* VN [P-6m2], Fe solute, rich limits set by the pure elements or spontaneous vacancies, ignoring other compounds: PBEsol on r²SCAN geometries (remark: the same calculation in r2SCAN missed its lab check) equilibrium activation energy Q for diffusion via V vacancies in the V-rich limit, measured from its lowest-energy site 7.19 eV, activation energy for V-vacancy-mediated diffusion at equilibrium under N-rich conditions, referenced to the most stable site 4.44 eV
* V2N [P-31m], dissolved Hf, rich limits set by the pure elements or spontaneous vacancies, ignoring other compounds: PBEsol on r²SCAN geometries (remark: the same calculation in r2SCAN missed its lab check) equilibrium activation energy Q for diffusion via V vacancies in the V-rich limit, measured from its lowest-energy site 5.45 eV, activation energy for V-vacancy-mediated diffusion at equilibrium under N-rich conditions, referenced to the most stable site 3.77 eV